DFT results

Formula; Symmetry; Theory; Result
Hf2CoB2; Cmmm, #65; r2SCAN meta-GGA; "Bader volume averaged over Hf sites 12.5 Å3; Bader volume averaged over Co sites 16.3 Å3; Bader volume averaged over B sites 10.4 Å3"
LaPO4; I4_1/a, #88; r2SCAN meta-GGA; "Bader volume averaged over La sites 17.6 Å3; Bader volume averaged over P sites 2.7 Å3; Bader volume averaged over O sites 13.5 Å3"